DFT results

Crystal & System & Theory & Remark & Segregation energy ΔE$_{seg}$ from a bulk Mo substitutional site (negative if bound) [eV] \\
\hline
Ta at the bcc Mo Σ13 (510)[001] symmetric tilt boundary & substituting for Mo 3.0 Å from the boundary plane, one solute atom per 0.76 nm² & r²SCAN & this method missed its lab check & 0.18 \\